Simulation summary

At the r2SCAN+rVV10 level, an untwisted (0°) bilayer of PtSe2 atop ZrS2 under in-plane interlayer translation from AbC AbC to AbC BcA (stacking sequence read from the bottom up, capital letters denote anions, lattice-matched by strain) (remark: not checked against measurements) shows a sliding barrier (out of AbC AbC stacking) of 24.87 meV per unit cell, a sliding barrier per area (out of AbC AbC stacking) of 2.118 meV/Å², a sliding barrier (out of AbC BcA stacking) of 8.82 meV per unit cell and a peak interlayer shear stress (out of AbC AbC stacking) of 459 MPa.
According to rev-vdW-DF2, a parallel BN bilayer along the Ab Bc → Ab Ca sliding path (compressed along the stacking direction at 0.5 GPa, stacking written bottom first, anions in caps) (remark: not checked against measurements; sensitive to the choice of valence shells) has an energy barrier for interlayer sliding of 4.83 meV per unit cell, an energy barrier per unit area for interlayer sliding of 0.886 meV/Å² and a maximum shear stress along the interlayer sliding path of 304 MPa.
According to optB86b-vdW, a bilayer of α-In2Se3 (fourfold side down) on α-In2Se3 (fourfold side up) sliding from AcBbA BcCaB to AcBbA CaAbC stacking (sites lettered from the bottom, anions in capitals) (remark: not checked against measurements; a layer's own planes slip at some shifts, so it may keep its form only by symmetry; sensitive to the choice of valence shells; a change to the β form may be easier than sliding) has an energy barrier for interlayer sliding of 20.89 meV per unit cell and an energy barrier per unit area for interlayer sliding of 1.473 meV/Å².
At the r2SCAN+rVV10 level, monolayer ZrS2 on monolayer GaSe in parallel alignment, on sliding from AbbA BcA to AbbA CaB registry (stacking sequence read from the bottom up, capital letters denote anions, lattice-matched by strain) (remark: not checked against measurements) shows a sliding barrier (out of AbbA BcA stacking) of 19.64 meV per unit cell, a sliding barrier per area (out of AbbA BcA stacking) of 1.643 meV/Å² and a sliding barrier (out of AbbA CaB stacking) of 6.68 meV per unit cell.